- AlF3, isolated sheet: PET-OMat-S (machine-learned potential) maximum zone-centre vibrational frequency of the computational cell 689.9 cm^-1
- monoclinic CaO6V2 (110) (space group C2/m), 10.3 Å thick layer: CHGNet 0.3.0 (machine-learned potential) γ_surf 0.31 J/m^2
- rhombohedral ordered Cd0.5Mg0.5S0.5Se0.5 (11-20) (space group R3m), 4.2 Å thick layer: GGA-PBEsol ionization energy 6.24 eV
- rhombohedral AuCrO2 (space group R-3m), neutral O vacancy (V_{O}), supercell size: 28 atoms: GGA-PBE mean outward relaxation of the nearest neighbours around the defect -0.245 angstrom, largest host-atom relaxation distance 0.957 angstrom
- tetragonal ordered Hf0.5Zr0.5N (110) (space group P4/mmm), 9.1 Å thick layer: GGA-PBE WF 2.17 eV
- monoclinic S4SnZr (space group C2/m), isolated sheet, 2-layer stack: LDA E_vac − E_CBM 6.55 eV
- monoclinic CdHgS3Zn (space group Cm): GGA-PBE effective mass of electrons 0.08 m0
- LiSb (space group P4/mmm), neutral Sb-on-Li antisite, 32-atom cell: LDA (remark: doubtful) mean density of states in a window of roughly ±0.4 eV centred on E_F 0.309 states/eV per atom
- willemite-II N4Si3: GGA-PBE cell length a 6.508 angstrom
- wurtzite AlN (10-10) (space group P63mc), 5.4 Å thick layer: HSE06+D3(BJ) E_vac − E_CBM 2.79 eV; vs lab value: AlN (wurtzite, P63mc): electron affinity = 1.9 eV (298 K)
- orthorhombic NbO4W (010) (space group Cmmm), 3.5 Å thick layer: GGA-PBE WF 5.07 eV
- rhombohedral ordered AlSe0.5S0.5 (space group R3m), isolated sheet, thickness 1 layer: HSE03 calculated band-gap energy 2.66 eV